* hexagonal Ca3AgGa3Sn2 [#189], (10-10) surface plane, slab thickness = 18.8 Å: MS-B86bl (remark: doubtful: it includes the strain energy of another functional's geometry) surface formation energy 0.74 J/m2
* trigonal LiCeCu2P2 [#164]: DFT-PBEsol cell volume per atom 15.0 Å^3/atom
* trigonal Nb2W2S7Te [#156], neutral S-on-W antisite (site 2 of 2), calculated in a cell of 36 atoms: r2SCAN+D3(BJ) (remark: doubtful: the cells may differ in a second way, such as a distortion that only some of them made, so their differences needn't come from the stated change) maximum host-atom displacement Δr_max 0.173 Å
* Ta2CoSi2 [C2/m], (100) surface, 16.8 Å film: optPBE-vdW density of states N(E) averaged over approximately E_F ± 0.2 eV 0.601 states/eV per atom
* Nb4B2SnS [P-6m2], (11-20) surface, 6.6 Å film: DFT-r2SCAN density of states N(E) averaged over approximately E_F ± 0.2 eV 0.593 states/eV per atom
* hexagonal Ti6CuGa2 [#189]: PET-MAD-S 1.6 (machine-learned potential) modulus of rigidity (Hill average) 57.41 GPa, modulus of elasticity (Hill average) 147.3 GPa, elastic constant C11 196.8 GPa, elastic constant C12 82.18 GPa, elastic constant C13 79.44 GPa, elastic constant C33 152.1 GPa
* hexagonal MgCN2 [#194]: PET-OMAD-S (machine-learned potential) formation energy -0.69 eV/atom; vs experimental value: MgCN2 (R-3m): formation enthalpy -252.3 kJ/mol
* orthorhombic CaInCl3 [#63], neutral H interstitial defect, 30 atoms per supercell, pure elements as reference: DFT (LDA) (remark: doubtful: it includes the strain energy of another functional's geometry) formation enthalpy 1.29 eV
* laitakarite (Bi4Se3), Cr on the Bi site (6-fold site), 1-in-16 replacement: optPBE-vdW (remark: doubtful: the moment doesn't fit the electron count, so bands are partly filled on this k-mesh) theoretical energy gap between occupied and unoccupied states 0.000 eV
* trigonal Rh3NiGa2 [#164], (11-20) surface plane, slab thickness = 4.2 Å: r2SCAN+rVV10 spin polarization P close to the Fermi level -34.00 %, largest atomic spin magnetic moment 1.045 Bohr magnetons
* monoclinic InAlGa2P3Sb [#6]: DFT-PBEsol (remark: doubtful: the gap is so narrow that the bands may be inverted) average electron effective mass 0.11 mₑ
* Ir2Co3 [I4/mmm], (110) surface, 7.5 Å film: GAM density of states N(E) averaged over approximately E_F ± 0.2 eV 1.311 states/eV per atom, spin polarization P close to the Fermi level -44.94 %, largest atomic spin magnetic moment 1.959 Bohr magnetons
* tetragonal Pd9Al2Bi [#123], Ni on the Pd site (site 1 of 4), 1-in-36 replacement: PET-OMat-S (machine-learned potential) substitution energy E_sub 0.64 eV
* rhombohedral InAl5N4As2 [#146], neutral As vacancy (next to 4 Al), 48 atoms per supercell, pure elements as reference: DFT (LDA) (remark: doubtful: it includes the strain energy of another functional's geometry) formation enthalpy 2.83 eV
* tetragonal HfZr5In4 [#123]: WC density of states N(E) averaged over approximately E_F ± 0.2 eV 0.814 states/eV per atom
* hexagonal CrIr [#187], (11-20) surface plane, slab thickness = 9.3 Å: TM density of states N(E) averaged over approximately E_F ± 0.2 eV 0.930 states/eV per atom
* rhombohedral Mg2SeTe [#160]: DFT-HSE06 theoretical maximum gap around the Fermi energy 2.608 eV, theoretical energy gap between occupied and unoccupied states 2.608 eV
* tetragonal In5AsSb4 [#82], (100) surface plane, slab thickness = 5.1 Å: DFT-r2SCAN ionisation energy 4.58 eV
* Ti2Cu3Al3 [Pmmm], Hg substituting for Al (site 2 of 3), 1 in 12: DFT-PBEsol density of states N(E) averaged over approximately E_F ± 0.4 eV 0.766 states/eV per atom
* cubic CoNiCuSi [#216]: PBEsol+DMFT maximum PM-phase persistent d-shell moment 0.274 Bohr magnetons, largest instantaneous d-electron local moment 1.378 Bohr magnetons
* orthorhombic BaCuSn2 [#63], (001) surface plane, slab thickness = 4.6 Å: DFT-PBEsol density of states N(E) averaged over approximately E_F ± 0.2 eV 0.692 states/eV per atom
* Cu2ZnGeTe4 [I-4], P substituting for Cu (site 2 of 2), 12.5% P: DFT-r2SCAN cell parameter a 6.124 Å, c 11.93 Å, ⟨d⟩ from the doped site to its 4 NNs 2.725 Å, relative change in volume per atom 2.828 %
* tetragonal TaNb2Mo3 [#123], vanadium on the Nb site, 1-in-8 replacement: DFT-r2SCAN density of states N(E) averaged over approximately E_F ± 0.4 eV 0.728 states/eV per atom
* monoclinic LaAu6 [#15], neutral La-on-Au antisite (site 2 of 3), 28-atom simulation cell, Au-rich chemical potentials: BEEF-vdW (remark: doubtful: it includes the strain energy of another functional's geometry) formation enthalpy 2.71 eV